{"compound": "ZrHfSrBaO6", "space_group": "P4/mmm, No. 123", "system": "2/2 SL", "method": "GGA-PBEsol", "density [g/cm³]": 6.879, "average nearest-neighbor distance ⟨dNN⟩ [Å]": 2.236, "unit-cell parameter a [Å]": 4.146, "lattice parameter c [Å]": 16.59, "average distance from Hf to its 6 nearest neighbors [Å]": 2.072, "average distance from Zr to its 6 nearest neighbors [Å]": 2.074}
{"compound": "TiCrCoNiSb2", "space_group": "R3m", "system": "2 + 2 superlattice", "method": "GGA-PBEsol", "density [g/cm³]": 7.760, "average nearest-neighbor distance ⟨dNN⟩ [Å]": 2.484, "unit-cell parameter a [Å]": 4.127, "lattice parameter c [Å]": 40.13, "average distance from Co to its 8 nearest neighbors [Å]": 2.509, "average distance from Ni to its 8 nearest neighbors [Å]": 2.535}
{"compound": "GaAlSc4N6", "space_group": "P4/nmm, No. 129", "system": "2/2 SL", "method": "GGA-PBEsol", "density [g/cm³]": 4.730, "average nearest-neighbor distance ⟨dNN⟩ [Å]": 2.123, "unit-cell parameter a [Å]": 3.113, "lattice parameter c [Å]": 26.13, "average distance from Ga to its 6 nearest neighbors [Å]": 2.189, "average distance from Al to its 6 nearest neighbors [Å]": 2.156}
{"compound": "TiZrSi2N4O2", "space_group": "P1, No. 1", "system": "1/1 SL", "method": "GGA-PBE", "density [g/cm³]": 3.187, "average nearest-neighbor distance ⟨dNN⟩ [Å]": 1.731, "unit-cell parameter a [Å]": 5.316, "b [Å]": 5.580, "lattice parameter c [Å]": 5.681, "average distance from Zr to its 5 nearest neighbors [Å]": 2.145}
{"compound": "LuLa3", "space_group": "Imm2, No. 44", "method": "r2SCAN meta-GGA", "density [g/cm³]": 6.867, "average nearest-neighbor distance ⟨dNN⟩ [Å]": 3.586, "unit-cell parameter a [Å]": 3.767, "b [Å]": 11.86, "lattice parameter c [Å]": 6.407, "average distance from Lu to its 12 nearest neighbors [Å]": 3.685}
{"compound": "Fe2Ru2NbTaSc2", "space_group": "P4mm, No. 99", "system": "1/1 SL", "method": "GGA-PBEsol", "density [g/cm³]": 9.433, "average nearest-neighbor distance ⟨dNN⟩ [Å]": 2.648, "unit-cell parameter a [Å]": 4.372, "lattice parameter c [Å]": 6.239, "average distance from Ta to its 8 nearest neighbors [Å]": 2.636, "average distance from Nb to its 8 nearest neighbors [Å]": 2.636}
{"compound": "AgAl", "space_group": "Pbcm, No. 57", "system": "2/2 SL", "method": "r2SCAN meta-GGA", "density [g/cm³]": 6.855, "average nearest-neighbor distance ⟨dNN⟩ [Å]": 2.706, "unit-cell parameter a [Å]": 5.509, "b [Å]": 4.948, "lattice parameter c [Å]": 9.586, "average distance from Ag to its 12 nearest neighbors [Å]": 2.865}
{"compound": "NbZrCN", "space_group": "P4/nmm, No. 129", "system": "2/2 SL", "method": "GGA-PBEsol", "density [g/cm³]": 7.625, "average nearest-neighbor distance ⟨dNN⟩ [Å]": 2.207, "unit-cell parameter a [Å]": 3.180, "lattice parameter c [Å]": 9.052, "average distance from Zr to its 6 nearest neighbors [Å]": 2.259, "average distance from Nb to its 6 nearest neighbors [Å]": 2.248}